Computed values

| formula | space group | case | measured | functional | remark | result |
|---|---|---|---|---|---|---|
| PbBi$_2$O$_4$ | Cmcm, #63 | - | - | optB86b-vdW | - | computed band gap of a free layer 1.17 eV |
| Hf2V3Si | P63/mmc | (11-22) surface | - | DFT-r2SCAN | - | surface energy 2.15 J/m2 |
| CaScAl$_3$O$_7$ | P2$_1$, #4 | - | - | DFT-HSE06 | - | formation energy -3.20 eV/atom |
| WMo$_2$Te$_6$ | Cm, #8 | - | - | DFT-HSE06 | - | computed least direct gap 1.32 eV; computed band gap with spin-orbit coupling 1.13 eV |
| MgCl$_2$·2H$_2$O | C2/m, #12 | - | - | GW (G0W0@r2SCAN) | - | computed band gap 8.96 eV |
| TaWSi4 | P4/mmm | - | - | DFT-r2SCAN | - | net magnetic moment 0.00 μB/atom |
| CsLiGa$_2$Te$_2$Se$_2$ | I$\bar{4}$m2, #119 | - | - | r2SCAN+rVV10 | - | net magnetic moment 0.00 μB/atom |
| NaCaMgZrCo$_3$Si$_3$ | P4/nmm, #129 | - | - | DFT-r2SCAN | - | volume 18.1 Å³/atom |
| LiAg$_2$P$_3$S$_9$ | C2/m, #12 | - | - | r2SCAN+rVV10 | - | net magnetic moment 0.00 μB/atom |
| Nb$_7$Pd$_4$Pt$_{12}$Au$_4$ | Cm, #8 | - | - | DFT-r2SCAN | - | net magnetic moment 0.00 μB/atom |
| CaFe$_4$(AsO$_4$)$_2$(SO$_4$)$_4$ | P1, #1 | - | - | r2SCAN+rVV10 | - | computed band gap 1.61 eV |
| MnHfO3 | R-3 | - | - | r2SCAN+U+rVV10 | - | formation energy -3.09 eV/atom |
| NdNiGa | P4/nmm, #129 | - | - | DFT-r2SCAN | 4f moments left out | net magnetic moment 0.00 μB/atom |
| Be$_2$GaPN$_4$(120) surface | Pmn2$_1$, #31 | - | - | DFT-r2SCAN | - | surface energy 1.62 J/m2 |
| NbCu$_3$Po$_4$ | P$\bar{4}$3m, #215 | - | - | r2SCANh | - | computed band gap 1.34 eV |
| α-diplatinum silicide | - | - | formation enthalpy = -213.4 kJ/mol | r2SCAN+rVV10 | - | formation energy -0.75 eV/atom |
| MnOs$_2$ | Cmcm, #63 | - | - | DFT-r2SCAN | - | density 17.84 g/cm³; energy above competing phases 64 meV/atom; cohesive energy 6.50 eV/atom; states at Fermi level 0.70 per eV per atom |
| CaNi$_2$Zn$_3$(11$\bar{2}$0) surface | P6/mmm, #191 | without spin polarization | - | DFT-r2SCAN | - | surface energy 1.29 J/m2 |
| NiGaSi | Pnma, #62 | - | - | DFT-r2SCAN | - | volume 13.6 Å³/atom |
| Ba$_3$Sr$_6$Mg$_6$Cu$_6$As$_4$P$_8$(011) surface | C2/m, #12 | - | - | DFT-r2SCAN | - | surface energy 0.78 J/m2 |
| FrLiAl$_4$Sb$_2$Te$_4$ | I$\bar{4}$m2, #119 | - | - | r2SCAN+D4 | - | density 4.71 g/cm³; energy above competing phases 36 meV/atom |
| Fe$_4$Ni$_5$P$_4$ | I4/m, #87 | - | - | DFT-r2SCAN | - | largest atomic moment 2.53 μB; magnetisation 0.00 T; size of the spin polarisation at Fermi level 0.00 %; lead of parallel spins over the best other order -20 meV per magnetic atom |
| sodium germanate (Na$_2$GeO$_3$) | Cmc2$_1$, #36 | - | - | DFT-PBEsol | - | shear modulus 28 GPa; Young's modulus 72 GPa |
| LiYZr15O30 | P1 | - | - | DFT-r2SCAN | - | formation energy -3.56 eV/atom |
| Li2Ga | P6/mmm | - | - | DFT-r2SCAN | - | energy above competing phases 34 meV/atom; states at Fermi level 0.25 per eV per atom |
| CaNi$_3$O$_6$ | P6$_3$/m, #176 | - | - | r2SCAN+U | - | density 4.44 g/cm³; energy above competing phases 11 meV/atom |
| Sr$_{23}$CuW$_7$ReO$_{48}$ | P1, #1 | - | - | r2SCAN with spin-orbit coupling | - | spin splitting at the valence edge in r2SCAN 6 meV; linear coefficient of the valence edge's spin splitting in r2SCAN 0.03 eV Å; share of Rashba's pattern in the valence edge's spins in r2SCAN 0.00 %; split-off energy of the conduction edge in r2SCAN 0.48 eV; spin splitting at the conduction edge in r2SCAN 0.000 meV |
| Ra$_9$Pd$_6$O$_2$ | R$\bar{3}$, #148 | - | - | DFT-r2SCAN | - | density 7.91 g/cm³; energy above competing phases 48 meV/atom; cohesive energy 3.46 eV/atom; states at Fermi level 0.52 per eV per atom |
| Ba2Cu2HfS5 | C2/m | - | - | DFT-r2SCAN | - | bulk modulus 60 GPa |
| Sr$_8$Sb$_5$Br | I$\bar{4}$, #82 | - | - | DFT-HSE06 | - | computed band gap 1.57 eV |
| Ir$_3$PtSn$_4$ | Pmn2$_1$, #31 | - | - | DFT (LDA) | - | density 13.62 g/cm³; energy above competing phases 4 meV/atom; states at Fermi level 0.40 per eV per atom |
| Mg$_{12}$Cd$_2$SnTe$_{16}$ | Imm2, #44 | - | - | r2SCAN+rVV10 | - | net magnetic moment 0.00 μB/atom |